Calculated properties

When trigonal Te is calculated with DFT (PBE), the lattice constant a is 4.513 Å and the lattice constant c is 5.960 Å. Experimentally, it has a = 4.46, c = 5.93 Å (A8).